Task: estimate the r²SCAN+rVV10 result for CH4 adsorbed on GaN(10-10), with one F on each top Ga and one H on each top N (coverage 1.01 per nm², intact).
Answer: shortest nonbonded distance from C of the adsorbed species to H of the substrate surface 2.63 Å and largest C-H bond length change upon adsorption 0.003 Å